First-principles data

Q: What does r2SCAN on HSE06 geometries give for F on O's site next to Sc on Mg's site in MgO (Fm-3m) (charge 0, spin 1, about Cs symmetry, nucleus: Sc with 5 O at 2.19 to 2.26 Å and 1 F at 2.34 Å, part of the defect and with the most spin) (remark: not checked against measurements; the ground state is unsure)?
A: The nuclear quadrupole coupling constant of ⁴⁵Sc is 14.5 MHz.

Task: estimate the PBEsol on HSE06 geometries result for an O vacancy with added 2 H (charge +2; 0.1 Å into the amorphous Al2O3 from the interface; nearest its centre are H at 0.6 Å, H at 1.4 Å and Al at 1.8 Å) in a stack of amorphous InGa3Zn2O8 with an amorphous Al2O3 overlayer (remark: atoms' shifts narrowly missed their lab check; one small model of the interface; includes a wider rearrangement of the stack).
Answer: initial-state O 1s core-electron binding energy shift (ΔCEBE) induced by the defect on one atom lying 2.6 Å from its centre, the lower in value of 2 classes at that radius 0.77 eV, initial-state O 1s BE shift due to the defect for the atom with the higher of 2 distinct values 2.6 Å from its center 0.97 eV, defect-induced initial-state O 1s core-level shift for one atom 2.8 Å from the defect center 0.66 eV, defect-induced initial-state O 1s core-level shift for one atom 2.9 Å from the defect center -0.05 eV, defect-induced initial-state Al 2p core-level shift for one atom 3.1 Å from the defect center 0.68 eV and defect-induced initial-state O 1s core-level shift for one atom 3.2 Å from the defect center 0.85 eV

Q: What does RPBE//r2SCAN+rVV10 give for the reaction ZrH3* + F* → Zr vacancy + ZrH3F(g) at a top Zr atom (originally bonded to 6 F; already out on the surface, 6.4 Å from its lattice site) on F-covered monoclinic ZrO2(-111), 18.0 F atoms/nm² (in a rebuilt form of the surface, 1.33 nm² cell) (remark: not checked against measurements; includes a rearrangement of the surface; the surface has many rebuilt forms, and lower ones may exist; the surface is metastable, as it has a lower form)?
A: The etch product desorption energy is 1.35 eV.

Task: estimate the r2SCAN on r2SCAN+rVV10 geometries result for a C atom (bonded to 2 F and 2 C; one of 4 alike) of intact adsorbed octafluorocyclobutane on clean AlN(10-10) slab (coverage 1.08 per nm²).
Answer: ground-state QTAIM charge of C 1.34 e and initial-state ΔBE(C 1s) range across like atoms (max − min) 0.44 eV